Simulation summary

Pd atom occupying an Zr site in amorphous Zr41Si11N48, mean over sites | DFT (r2SCAN) (remark: a learned potential made the glass) | QTAIM charge of Pd: -0.22 e | Bader region volume of the Pd atom: 19.9 Å3 | local magnetic moment of Pd: 0 μ_B | nearest-neighbour distance from Pd: 2.18 Å
cubic ScAl (space group Pm-3m), vacancy-mediated migration of Pd, on Sc's site, paired with a vacancy of Sc | DFT (r2SCAN) | Q_B(Pd, TS) from Bader charge analysis: -2.06 e | Pd magnetic moment at the saddle point: 0 μ_B | defect relaxation volume in the saddle-point configuration: -9.7 Å3 | minimum Pd-Sc distance at the transition state: 2.60 Å | minimum Pd-Al distance at the transition state: 2.74 Å